First-principles data

Formula & Symmetry & Method & Bethe-Salpeter binding energy E$_b$ of the first singlet exciton [eV] & Energy separation from S$_1$ to the first bright excitonic state [meV] & Total oscillator strength f$_{tot}$ of the first bright exciton [per nm³] & f$_{osc}$ (first bright exciton, optimal polarization) [per nm³] & Exciton energy difference E(S$_1$) − E(T$_1$) [meV] \\
\hline
AlNS$_2$Cl$_6$ & #44 & the Bethe-Salpeter equation (on r²SCAN's bands) & 1.274 & 0.000 & 1.42 & 4.3 & 1480.1 \\